DFT results

When ZnCuAg3 (Cm) is calculated with HSEsol, the theoretical energy gap is 0.0 eV.
When SrCu2Ga2 (P4/nmm) is calculated with MACE-MPA-0 (machine-learned potential), the lowest zone-centre optic mode frequency (negative when imaginary) is 29.93 cm-1.
We ran PBEsol on Sn3Ge2SiN8 (R3m) (+0.5% uniaxial strain along [1-100]) and found that its volume is 11 Å³/atom.
We ran r²SCAN on SrCaY4O8 (Amm2) (-2.4% (001) biaxial strain) and found that its theoretical smallest direct gap is 3.576 eV.
When Sc2TiCu (P4/mmm) (uniaxial strain ∥ [001]: -0.5%) is calculated with PET-MAD-S 1.6 (machine-learned potential), the volume is 19 Å³/atom.
Experiment gives BeO (P63mc) a band gap of 10.6 eV. When wurtzite BeO is calculated with HSE06, the theoretical smallest direct gap is 9.622 eV.
We ran RPA@r2SCAN on Ti4C3Pb (R-3m) and found that its ΔH_f is -0.8 eV atom⁻¹.
When ScRhGaAl4 (P4/mmm) is calculated with PET-OMat-S (machine-learned potential), the volume is 17 Å³/atom.